Calculated properties

OH- and H-passivated Si(100)-2×1 (one of each per dimer, OH lining one side of the row and H the other), F atom (bonded to Si of the surface; one of 2 alike) of reacted SF4 (split into F2S (with no bond to the surface) and 2 × F (on Si)), adsorbed at a surface density of 0.85 × 10¹⁴ per cm² by r²SCAN+rVV10 (remark: the surface is metastable, as it has a lower form; other products may be lower) -> F–Si(surf) bond length 1.62 Å, perpendicular height above the outermost heavy atom of the adsorbate-free substrate 0.2 Å